According to DFT-LDA, monoclinic Cd₃HgMg₂Te₆ in Cm, monoclinic (biaxially strained by +1% in the (100) plane) has a theoretical bandgap energy of 0.65 eV. According to DFT (PBE), MnFePt2 in I-4m2 has a N(E) within ~0.2 eV of EF of 0.689 states/eV per atom, a Fermi velocity averaged over the Fermi surface of 3.261 10⁵ m/s, a spin polarization ratio near the Fermi energy of 54.26 % and a largest local magnetic moment (spin contribution) of 3.524 μB. At the CHGNet 0.3.0 (machine-learned potential) level, trigonal MgSe₃Te₃Zn₅ in P3m1, trigonal (+2.25% shear deformation between [112̄0] and [0001]) (remark: without LO-TO splitting) shows a highest optical phonon frequency at Γ of 251 1/cm. At the PBE+D3(BJ) level, monoclinic tantalum ditelluride in C2/m, monoclinic shows a N(E) within ~0.2 eV of EF of 0.355 states/eV per atom.